Simulation summary

Ga migration along the Σ5 (210)[001] symmetric tilt grain boundary in fcc Cu / PBEsol (remark: the same calculation in r2SCAN missed its lab check) / segregation energy from its most stable site in bulk Cu (negative if bound): -0.22 eV
Mg diffusion along the coincidence interface of Cu(111) with Ta-terminated WC-type TaN(0001), matched at 4:3 surface cells, rotated by 30°, TaN strained by -0.6% and -0.6% / r²SCAN (remark: this method missed its lab check; an idealized interface) / segregation energy from its most stable site in bulk Cu (negative if bound): -0.03 eV
diffusion of Co along the coincidence interface between Cu(111) and N-terminated TiN(111), commensurate 4:3 interface supercell, rotated 30°, TiN strained -2.4%/-2.4% / r²SCAN (remark: this method missed its lab check; an idealized interface) / segregation energy from its most stable site in bulk Cu (negative if bound): -0.29 eV
S diffusion along the coincidence interface of Cu(111) with bcc Ta(110), matched at 14:10 surface cells, rotated by 10.2°, Ta strained by 3.1% and -2.7% / PBEsol (remark: the same calculation in r2SCAN missed its lab check; an idealized interface) / segregation energy from its most stable site in bulk Cu (negative if bound): -1.48 eV